Computed values

| Crystal | Space group | Case | Theory | Result |
|---|---|---|---|---|
| TiGeSi | Fdd2 | (100) surface, 6.1 Å film | PBEsol | mean distance to the nearest neighbour 2.513 Å; distance between the film's outermost nuclei 5.112 Å; shortest distance between two atoms 2.467 Å |
| Zr2Au | I4/mmm | (101) surface, 12.6 Å film | PBEsol | mean distance to the nearest neighbour 2.930 Å; distance between the film's outermost nuclei 11.14 Å; shortest distance between two atoms 2.896 Å |
| α-TiO | - | (010) surface, 6.2 Å slab | PBEsol | mean distance to the nearest neighbour 1.995 Å; distance between the film's outermost nuclei 4.612 Å; shortest distance between two atoms 1.943 Å |
| Ni5Li4Ga | P4/m | (110) surface, 17.5 Å slab | PBE | mean distance to the nearest neighbour 2.451 Å; distance between the film's outermost nuclei 17.52 Å; shortest distance between two atoms 2.379 Å |
| B1 InP | - | (001) surface, 10.9 Å slab | PBEsol | mean distance to the nearest neighbour 2.683 Å; distance between the film's outermost nuclei 8.296 Å; shortest distance between two atoms 2.678 Å |
| NbSeSBr2 | C2/m | atomically thin sheet, 2 monolayers | r2SCAN+D3(BJ) | mean distance to the nearest neighbour 2.459 Å; height between the outermost atoms 10.54 Å; mean spacing of the layers 6.489 Å |
| BiAs | R3m | (11-20) surface, 8.4 Å slab | PBEsol | mean distance to the nearest neighbour 2.787 Å; distance between the film's outermost nuclei 6.495 Å; shortest distance between two atoms 2.778 Å |
| AlBN2 | R3m | (11-20) surface, 5.7 Å slab | PBE | mean distance to the nearest neighbour 1.554 Å; distance between the film's outermost nuclei 4.746 Å; shortest distance between two atoms 1.452 Å |